At the HSE06 + spin-orbit coupling level, AlxGa1−xAs (x = 0.375)/InxAl1−xAs (x = 0.1875) (substrate: AlAs0.4375P0.5625(110)) shows a CBM of In0.1875Al0.8125As relative to Al0.375Ga0.625As of -0.331 eV, a VBM of Al0.375Ga0.625As relative to In0.1875Al0.8125As of 0.126 eV, a calculated band gap Eg of Al0.375Ga0.625As of 1.667 eV and a calculated band gap Eg of In0.1875Al0.8125As of 1.462 eV.

According to a dielectric-dependent hybrid + spin-orbit coupling, LaLuO3/BaxPb1−xZrO3 (x = 0.5) (substrate: Ba0.5Pb0.5ZrO3(001)) (remark: this method failed a lab check: barrier for electrons) has a CBM of Ba0.5Pb0.5ZrO3 relative to LaLuO3 of -2.105 eV.

According to HSE06 + spin-orbit coupling, GaSb/InAs0.5Sb0.5 on GaSb(001) has a CBM of InAs0.5Sb0.5 relative to GaSb of -0.601 eV, a VBM of GaSb relative to InAs0.5Sb0.5 of 0.086 eV, a calculated band gap Eg of GaSb of 0.589 eV and a calculated band gap Eg of InAs0.5Sb0.5 of 0.074 eV.

According to a dielectric-dependent hybrid + spin-orbit coupling, AgTaO3/La0.5Y0.5Al0.25In0.75O3 (substrate: GdScO3(001)) (remark: this method failed a lab check: barrier for electrons) has a CBM of La0.5Y0.5Al0.25In0.75O3 relative to AgTaO3 of 1.493 eV.

According to a dielectric-dependent hybrid + spin-orbit coupling, BiScO3/SrTiO3 (substrate: NdScO3(001)) (remark: this method failed a lab check: barrier for electrons) has a CBM of SrTiO3 relative to BiScO3 of -0.634 eV.

At the a dielectric-dependent hybrid + spin-orbit coupling level, KNbO3/K0.5Na0.5NbO3 on Sr0.5Pb0.5TiO3(001) (remark: this method failed a lab check: barrier for electrons) shows a CBM of K0.5Na0.5NbO3 relative to KNbO3 of 0.107 eV.

At the HSE06 + spin-orbit coupling level, AlxGa1−xSb (x = 0.625)/GaSb (substrate: GaSb(001)) shows a CBM of GaSb relative to Al0.625Ga0.375Sb of -0.437 eV, a VBM of Al0.625Ga0.375Sb relative to GaSb of -0.275 eV, a calculated band gap Eg of Al0.625Ga0.375Sb of 1.302 eV and a calculated band gap Eg of GaSb of 0.589 eV.

According to HSE06 + spin-orbit coupling, In0.8125Al0.1875P0.8125Sb0.1875/InAs (substrate: InAs(001)) has a CBM of InAs relative to In0.8125Al0.1875P0.8125Sb0.1875 of -0.603 eV, a VBM of In0.8125Al0.1875P0.8125Sb0.1875 relative to InAs of -0.052 eV, a calculated band gap Eg of In0.8125Al0.1875P0.8125Sb0.1875 of 0.955 eV and a calculated band gap Eg of InAs of 0.300 eV.

At the a dielectric-dependent hybrid + spin-orbit coupling level, β-Al0.5Ga1.5O3/β-AlIn0.25Ga0.75O3 on β-Ga2O3(001) shows a CBM of β-AlIn0.25Ga0.75O3 relative to β-Al0.5Ga1.5O3 of 0.166 eV, a calculated band gap Eg of β-Al0.5Ga1.5O3 of 5.391 eV and a calculated band gap Eg of β-AlIn0.25Ga0.75O3 of 5.706 eV.

According to HSE06 + spin-orbit coupling, In0.75Al0.25As0.125P0.875/AlAs on GaAs(001) has a CBM of AlAs relative to In0.75Al0.25As0.125P0.875 of 0.009 eV, a VBM of In0.75Al0.25As0.125P0.875 relative to AlAs of 0.125 eV, a calculated band gap Eg of In0.75Al0.25As0.125P0.875 of 1.837 eV and a calculated band gap Eg of AlAs of 1.971 eV.

At the HSE06 + spin-orbit coupling level, InSb/InxAl1−xSb (x = 0.625) (substrate: InSb(001)) shows a CBM of In0.625Al0.375Sb relative to InSb of 0.378 eV, a VBM of InSb relative to In0.625Al0.375Sb of 0.073 eV, a calculated band gap Eg of InSb of 0.077 eV and a calculated band gap Eg of In0.625Al0.375Sb of 0.528 eV.

At the a dielectric-dependent hybrid + spin-orbit coupling level, KTaO3/KxNa1−xNbO3 (x = 0.5) (substrate: SrSnO3(001)) (remark: this method failed a lab check: barrier for electrons) shows a CBM of K0.5Na0.5NbO3 relative to KTaO3 of -0.572 eV.

At the HSE06 + spin-orbit coupling level, In0.1875Ga0.8125As0.4375Sb0.5625/ZnSe1−xTex (x = 0.75) (substrate: GaSb(110)) (remark: this method failed a lab check: barrier for electrons) shows a CBM of ZnSe0.25Te0.75 relative to In0.1875Ga0.8125As0.4375Sb0.5625 of 0.761 eV.

At the HSE06 + spin-orbit coupling level, GaAs/Al0.5Ga0.5As0.875Sb0.125 (substrate: GaAs(001)) shows a CBM of Al0.5Ga0.5As0.875Sb0.125 relative to GaAs of 0.318 eV, a VBM of GaAs relative to Al0.5Ga0.5As0.875Sb0.125 of 0.040 eV, a calculated band gap Eg of GaAs of 1.304 eV and a calculated band gap Eg of Al0.5Ga0.5As0.875Sb0.125 of 1.662 eV.

At the HSE06 + spin-orbit coupling level, InAs/In0.375Ga0.625As0.5Sb0.5 (substrate: InAs(110)) shows a CBM of In0.375Ga0.625As0.5Sb0.5 relative to InAs of 0.344 eV, a VBM of InAs relative to In0.375Ga0.625As0.5Sb0.5 of -0.390 eV, a calculated band gap Eg of InAs of 0.300 eV and a calculated band gap Eg of In0.375Ga0.625As0.5Sb0.5 of 0.254 eV.

At the HSE06 + spin-orbit coupling level, AlAs0.6875Sb0.3125/MgSe on InP(110) (remark: this method failed a lab check: barrier for electrons) shows a CBM of MgSe relative to AlAs0.6875Sb0.3125 of -0.069 eV.

At the HSE06 + spin-orbit coupling level, CdS0.0625Se0.9375/ZnTe on GaSb(001) shows a CBM of ZnTe relative to CdS0.0625Se0.9375 of 1.350 eV, a VBM of CdS0.0625Se0.9375 relative to ZnTe of -0.803 eV, a calculated band gap Eg of CdS0.0625Se0.9375 of 1.412 eV and a calculated band gap Eg of ZnTe of 1.959 eV.

At the HSE06 + spin-orbit coupling level, In0.5Ga0.5As0.5625Sb0.4375/InAs (substrate: GaSb(001)) shows a CBM of InAs relative to In0.5Ga0.5As0.5625Sb0.4375 of -0.316 eV, a VBM of In0.5Ga0.5As0.5625Sb0.4375 relative to InAs of 0.338 eV, a calculated band gap Eg of In0.5Ga0.5As0.5625Sb0.4375 of 0.241 eV and a calculated band gap Eg of InAs of 0.263 eV.

At the HSE06 + spin-orbit coupling level, ZnSe0.625Te0.375/In0.5625Al0.4375As0.875P0.125 on InP(110) (remark: this method failed a lab check: barrier for electrons) shows a CBM of In0.5625Al0.4375As0.875P0.125 relative to ZnSe0.625Te0.375 of -0.151 eV.

According to HSE06 + spin-orbit coupling, InP/In0.875Al0.125As0.1875P0.8125 (substrate: InP(001)) has a CBM of In0.875Al0.125As0.1875P0.8125 relative to InP of 0.076 eV, a VBM of InP relative to In0.875Al0.125As0.1875P0.8125 of -0.053 eV, a calculated band gap Eg of InP of 1.384 eV and a calculated band gap Eg of In0.875Al0.125As0.1875P0.8125 of 1.407 eV.

At the HSE06 + spin-orbit coupling level, Al0.875Ga0.125N/Al0.4375Ga0.5625N on GaN(0001) shows a CBM of Al0.4375Ga0.5625N relative to Al0.875Ga0.125N of -0.605 eV, a calculated band gap Eg of Al0.875Ga0.125N of 4.799 eV and a calculated band gap Eg of Al0.4375Ga0.5625N of 4.003 eV.

According to HSE06 + spin-orbit coupling, AlxGa1−xSb (x = 0.125)/In0.125Al0.1875Ga0.6875Sb (substrate: GaSb(001)) has a CBM of In0.125Al0.1875Ga0.6875Sb relative to Al0.125Ga0.875Sb of 0.023 eV, a VBM of Al0.125Ga0.875Sb relative to In0.125Al0.1875Ga0.6875Sb of -0.022 eV, a calculated band gap Eg of Al0.125Ga0.875Sb of 0.716 eV and a calculated band gap Eg of In0.125Al0.1875Ga0.6875Sb of 0.717 eV.

At the a dielectric-dependent hybrid + spin-orbit coupling level, BaSnO3/LaSc0.5Y0.5O3 on BaSnO3(001) (remark: this method failed a lab check: barrier for electrons) shows a CBM of LaSc0.5Y0.5O3 relative to BaSnO3 of 4.012 eV.

At the HSE06 + spin-orbit coupling level, Ge/Si1−xGex (x = 0.375) (substrate: Si(001)) shows a CBM of Si0.625Ge0.375 relative to Ge of -0.268 eV, a VBM of Ge relative to Si0.625Ge0.375 of 0.670 eV, a calculated band gap Eg of Ge of 0.455 eV and a calculated band gap Eg of Si0.625Ge0.375 of 0.856 eV.

At the HSE06 + spin-orbit coupling level, In0.625Ga0.375As0.875P0.125/InAs1−xPx (x = 0.75) (substrate: InP(001)) shows a CBM of InAs0.25P0.75 relative to In0.625Ga0.375As0.875P0.125 of 0.202 eV, a VBM of In0.625Ga0.375As0.875P0.125 relative to InAs0.25P0.75 of 0.232 eV, a calculated band gap Eg of In0.625Ga0.375As0.875P0.125 of 0.659 eV and a calculated band gap Eg of InAs0.25P0.75 of 1.094 eV.

At the HSE06 + spin-orbit coupling level, InP/InxAl1−xAs (x = 0.75) (substrate: InP0.9375Sb0.0625(001)) shows a CBM of In0.75Al0.25As relative to InP of -0.127 eV, a VBM of InP relative to In0.75Al0.25As of -0.321 eV, a calculated band gap Eg of InP of 1.316 eV and a calculated band gap Eg of In0.75Al0.25As of 0.867 eV.

At the HSE06 + spin-orbit coupling level, Al0.5Ga0.5As0.8125P0.1875/AlAs (substrate: GaAs(001)) shows a CBM of AlAs relative to Al0.5Ga0.5As0.8125P0.1875 of -0.170 eV, a VBM of Al0.5Ga0.5As0.8125P0.1875 relative to AlAs of 0.230 eV, a calculated band gap Eg of Al0.5Ga0.5As0.8125P0.1875 of 1.911 eV and a calculated band gap Eg of AlAs of 1.971 eV.

According to HSE06 + spin-orbit coupling, Si1−xGex (x = 0.46875)/Si (substrate: Si(110)) has a CBM of Si relative to Si0.53125Ge0.46875 of -0.106 eV, a VBM of Si0.53125Ge0.46875 relative to Si of 0.508 eV, a calculated band gap Eg of Si0.53125Ge0.46875 of 0.720 eV and a calculated band gap Eg of Si of 1.123 eV.

At the HSE06 + spin-orbit coupling level, AlxGa1−xAs (x = 0.0625)/AlxGa1−xAs (x = 0.9375) (substrate: GaAs(110)) shows a CBM of Al0.9375Ga0.0625As relative to Al0.0625Ga0.9375As of 0.082 eV, a VBM of Al0.0625Ga0.9375As relative to Al0.9375Ga0.0625As of 0.506 eV, a calculated band gap Eg of Al0.0625Ga0.9375As of 1.377 eV and a calculated band gap Eg of Al0.9375Ga0.0625As of 1.964 eV.

According to HSE06 + spin-orbit coupling, Si1−xGex (x = 0.09375)/Si1−xGex (x = 0.46875) (substrate: Si(110)) has a CBM of Si0.53125Ge0.46875 relative to Si0.90625Ge0.09375 of 0.083 eV, a VBM of Si0.90625Ge0.09375 relative to Si0.53125Ge0.46875 of -0.402 eV, a calculated band gap Eg of Si0.90625Ge0.09375 of 1.039 eV and a calculated band gap Eg of Si0.53125Ge0.46875 of 0.720 eV.

At the HSE06 + spin-orbit coupling level, In0.1875Al0.625Ga0.1875N/InxAl1−xN (x = 0.125) (substrate: GaN(0001)) shows a CBM of In0.125Al0.875N relative to In0.1875Al0.625Ga0.1875N of 0.483 eV, a calculated band gap Eg of In0.1875Al0.625Ga0.1875N of 3.664 eV and a calculated band gap Eg of In0.125Al0.875N of 4.338 eV.

According to HSE06 + spin-orbit coupling, GaP/Al0.9375Ga0.0625As0.0625P0.9375 on GaP(001) has a CBM of Al0.9375Ga0.0625As0.0625P0.9375 relative to GaP of -0.573 eV, a VBM of GaP relative to Al0.9375Ga0.0625As0.0625P0.9375 of 0.497 eV, a calculated band gap Eg of GaP of 2.218 eV and a calculated band gap Eg of Al0.9375Ga0.0625As0.0625P0.9375 of 2.142 eV.